Computed values

DD-r2SCAN run on monoclinic HfO2 (P21/c), Te on O's site, on the O site with 4 Hf neighbours at a mean 2.20 Å, net spin 1 μB at charge +3 and 0 μB at charge +2, in a metastable form at charge +2 (remark: it has rearranged away from the named sites; one charge is never the lowest (negative U)) finished: ε(3+/2+) − E_v = 2.81 eV, E_c − ε(3+/2+) = 3.77 eV
detailed balance with unit sticking on optB88-vdW//rev-vdW-DF2 run on Ni(CH2CHCH2)Cp adsorbed on Ni/Si-terminated NiSi(111) (remark: the same calculation in rev-vdW-DF2 missed its lab check on binding energies) finished: log10 of the rate constant for desorption in s⁻¹ at 200 °C = -2.5, log10 of the rate constant for desorption in s⁻¹ at 300 °C = 1.1, log10 of the rate constant for desorption in s⁻¹ at 400 °C = 3.6
transition-state theory on ωB97M-V//r2SCAN+rVV10 run on amorphous SiO2 surface bearing 4.1 OH groups per nm², reaction Mo(CO)6 → Mo(CO)5* + CO at a full inhibitor layer of benzotriazole (bound by benzotriazole + OH* → C6H4N3* + H2O; 2.1 per nm²), supercell area 1.45 nm², p_gas = 10 Pa (remark: not checked against measurements; one patch of a glass that a learned potential made; the slab has a lower form; with estimated vibrations) finished: E_a(from adsorbed state, 250 °C) in the Arrhenius rate law = 1.33 eV, log10[k(250 °C)/s⁻¹] for the adsorbed precursor state reacting = -0.6, lg(k_rev/s⁻¹), T = 250 °C = 7.0, E_a for desorption of the gaseous product (Arrhenius, 250 °C) = 0.14 eV, log10 k_des (k_des in s⁻¹) for the gaseous product at 250 °C = 12.2, log10 of the probability of reaction per gas-surface collision at 250 °C = -10.6
harmonic transition-state theory on r2SCAN+rVV10//rev-vdW-DF2 run on surface reaction CCHC(a) → CCC(a) + H(a) on the Si termination of TiSi(210) (unit cell axes b < c < a) (remark: the same calculation in rev-vdW-DF2 missed its lab check on barriers) finished: log10 of the forward rate constant in s⁻¹ at 200 °C = -3.3, log10 of the forward rate constant in s⁻¹ at 300 °C = -0.4, log10 of the forward rate constant in s⁻¹ at 400 °C = 1.6, log10 of the reverse rate constant in s⁻¹ at 300 °C, per site at unit coverages = 3.7
r2SCAN+rVV10 run on a single Ta adatom on Cu(100) (remark: this method missed its lab check on metal adatoms; functionals disagree on its spin) finished: energy change on adsorbing an isolated atom on the surface (negative if bound) = -4.597 eV
RPBE//rev-vdW-DF2 run on reaction Ru(EtCp)2* → Ru(EtCp)* + (EtCp)* on Ru(10-15) (remark: the reactant is unbound in this method, so this means little) finished: forward activation barrier from the adsorbed reactant = 0.00 eV
HSE06 run on monoclinic ZrO2 (P21/c), Mo on Zr's site, net spin 1 μB at charge +1 and 2 μB at charge 0 (remark: the host also self-traps holes; such barriers missed their lab check, and real ones can be far lower) finished: non-radiative hole-capture barrier by Marcus theory, starting from charge state 0 = 0.67 eV
RPBE//r2SCAN+rVV10 run on clean Si(001)-(2×1), reaction PH3(g) → PH2* + H* (dissociative adsorption) at neighbouring atoms of two dimers in one row (bare Si and bare Si), 2.36 nm² simulation cell (remark: r2SCAN+rVV10 missed its lab check on barriers; the path was followed in a higher electronic state) finished: surface reaction barrier from the adsorbed reactant, E_act = 0.41 eV, ΔE_TS with reactants at infinite separation as reference = -0.30 eV, reverse activation energy = 1.16 eV